Formula, Symmetry, Functional, Remark, Result
SnPb3STe3, Pmm2, optB88-vdW, doubtful, harmonic mean of the directional hole effective masses 0.162 m_0
InAsS3, Cmc2_1, optB88-vdW, -, harmonic mean of the directional hole effective masses 0.729 m_0
CaZnAsH, R-3m, DFT (LDA), -, harmonic mean of the directional hole effective masses 0.240 m_0
Cs2SnHgBr6, R-3, mTASK, -, harmonic mean of the directional hole effective masses 0.452 m_0
Zn7S6Se, R3m, DFT-PBEsol, -, harmonic mean of the directional hole effective masses 0.409 m_0; G_VRH 33.75 GPa; isotropic Young's modulus in the Voigt–Reuss–Hill (VRH) scheme 88.27 GPa; C11 130.3 GPa; C12 53.80 GPa
HgAlSBr, P3m1, DFT (LDA), -, harmonic mean of the directional hole effective masses 0.475 m_0; G_VRH 13.20 GPa; isotropic Young's modulus in the Voigt–Reuss–Hill (VRH) scheme 33.98 GPa; C11 71.16 GPa; C12 21.23 GPa
Tl2PdHgBr6, C2/m, DFT (r2SCAN), doubtful: two programs disagree under PBEsol, harmonic mean of the directional hole effective masses 1.316 m_0
MgIn2S2Te2, C2, DFT (r2SCAN), doubtful, harmonic mean of the directional hole effective masses 0.429 m_0
B7N5P2, I-4m2, DFT (r2SCAN), doubtful, harmonic mean of the directional hole effective masses 0.412 m_0
Hf2ZrS5Se, Cm, optB88-vdW, -, harmonic mean of the directional hole effective masses 0.720 m_0
YBiO4, P2/c, DFT (r2SCAN), doubtful, harmonic mean of the directional hole effective masses 2.468 m_0
CsTlCaBrI3, Imm2, HISS, doubtful, harmonic mean of the directional hole effective masses 2.466 m_0
GaB2NP2, P3m1, SCAN, -, harmonic mean of the directional hole effective masses 0.371 m_0
K2Ca2IBr5, P1, DFT-PBEsol, doubtful, harmonic mean of the directional hole effective masses 4.806 m_0
CsRb2I3, P-3m1, DFT (r2SCAN), -, harmonic mean of the directional hole effective masses 1.264 m_0
PbZn4SeTe4, R3m, DFT (r2SCAN), -, harmonic mean of the directional hole effective masses 0.345 m_0
Y2NbVO8, I-4, DFT (r2SCAN), doubtful, harmonic mean of the directional hole effective masses 2.779 m_0
RbCu3O2, P-3m1, DFT-PBEsol, -, harmonic mean of the directional hole effective masses 0.811 m_0; G_VRH 8.44 GPa; isotropic Young's modulus in the Voigt–Reuss–Hill (VRH) scheme 22.24 GPa; C11 49.28 GPa; C12 21.89 GPa
Rb2Li2Cd2SeS3, C2, DFT (r2SCAN), -, harmonic mean of the directional hole effective masses 0.832 m_0; max. Γ phonon freq. (computed cell) 361.6 cm^-1; enthalpy of mixing ΔH_mix from the I-4m2 end members RbLiCdS2 and RbLiCdSe2 2.614 meV per atom
NaBiZr2O6, R3, DFT (r2SCAN), -, harmonic mean of the directional hole effective masses 3.543 m_0
Cd3HgS2Se2, Pmm2, DFT-PBEsol, doubtful: the gap is so narrow that the bands may be inverted, harmonic mean of the directional hole effective masses 0.096 m_0
Cd2Si2P3Bi, C2, DFT (r2SCAN), -, harmonic mean of the directional hole effective masses 0.174 m_0
NaInTe2, P-4m2, DFT (r2SCAN), doubtful, harmonic mean of the directional hole effective masses 1.038 m_0
bismuth niobate (BiNbO4), I4_1/a, r2SCAN+rVV10, -, harmonic mean of the directional hole effective masses 1.234 m_0
Sr4ZnCuO6, C2/m, TASK, doubtful, harmonic mean of the directional hole effective masses 2.048 m_0
Cs4Na2PAs, P-6m2, r2SCAN+SOC, doubtful, harmonic mean of the directional hole effective masses 2.591 m_0
ordered In0.5Al0.5Te, Cm, rVV10, -, harmonic mean of the directional hole effective masses 0.397 m_0; G_VRH 11.09 GPa; isotropic Young's modulus in the Voigt–Reuss–Hill (VRH) scheme 28.29 GPa; Poisson's ratio (Voigt–Reuss–Hill average) 0.276
HgV2O6, C2/m, MVS, doubtful, harmonic mean of the directional hole effective masses 2.233 m_0
Hf3Si3N8, R-3m, r2SCAN+rVV10, -, harmonic mean of the directional hole effective masses 0.651 m_0
Ga2Si2S3O3, P1, DFT (r2SCAN), -, harmonic mean of the directional hole effective masses 1.528 m_0
In2Ga3P4As, Imm2, DFT (r2SCAN), -, harmonic mean of the directional hole effective masses 0.196 m_0; max. Γ phonon freq. (computed cell) 371.0 cm^-1
BaSrTaNbO7, P1, DFT-PBEsol, doubtful: it relaxed to a cell whose proportions differ from the given one's by over 8%, harmonic mean of the directional hole effective masses 1.814 m_0; G_VRH 19.73 GPa; isotropic Young's modulus in the Voigt–Reuss–Hill (VRH) scheme 54.66 GPa; max. Γ phonon freq. (computed cell) 855.3 cm^-1; enthalpy of mixing ΔH_mix from the Cm end members Sr2TaNbO7 and Ba2TaNbO7 7.405 meV per atom; Poisson's ratio (Voigt–Reuss–Hill average) 0.385